DFT results

We ran transition-state theory on ωB97M-V//r²SCAN+rVV10 on the reaction O-[C3H9Si]* + Ru(EtCp)2 → O-Ru(EtCp)* + [C3H9Si]EtCp (Ru(EtCp)2 = bis(ethylcyclopentadienyl)ruthenium) at a full inhibitor layer of (dimethylamino)trimethylsilane (bound by SiMe3(NMe2) + H* → SiC3H9* + C2H7N; 3.1 per nm²), less one molecule per cell, on hydroxylated monoclinic HfO2(-111), with 2.3 terminal OH and 2.3 bridging OH per nm² (1.31 nm² cell, gas at 10 Pa) (remark: not checked against measurements; from a constrained structure, not a true saddle; the final products' energy is unknown; the reference layer relaxed to a lower form; with estimated vibrations) and found that its log10 of the net rate per site in s⁻¹ at 150 °C, for this reaction in the absence of competing ones is -49.4, its log10 of the net rate per site in s⁻¹ at 250 °C, for this reaction in the absence of competing ones is -40.2 and its log10 of the net rate per site in s⁻¹ at 350 °C, for this reaction in the absence of competing ones is -33.9.